First-principles data

| crystal | system | method | remark | result |
|---|---|---|---|---|
| clean ruthenium (0001) surface | reaction Ru(dmpd)2 → C14H21Ru* + H* (by C-H scission; Ru(dmpd)2 = bis(2,4-dimethylpentadienyl)ruthenium) at a full inhibitor layer of butanethiol (bound by BuSH → C4H9S* + ½ H2; 5.7 per nm²), less one molecule per cell,, simulation cell cross-section 1.57 nm² | r²SCAN+rVV10 | an unconfirmed saddle | Bader net atomic charge of the reacting Ru at the saddle point 0.01 e; Bader net atomic charge of the reacting C at the saddle point -0.08 e; Bader net atomic charge of the reacting H at the saddle point -0.10 e |
| bare a-InGaZnO₄ surface | Si atom (bonded to H and 3 N, and to O of the surface) of intact adsorbed SiH(NMe2)3, surface coverage 0.86 nm⁻² | r²SCAN+rVV10 | one small patch, and a learned potential made the glass; at best metastable, as a reacted form is lower; a bond of the surface opens | r(Si-H) 1.52 Å; Si-N bond length (min) 1.73 Å; maximum Si–N bond length 1.98 Å; r(Si_ads–O_surf) 1.70 Å; height relative to the topmost heavy atom of the surface before adsorption 0.9 Å |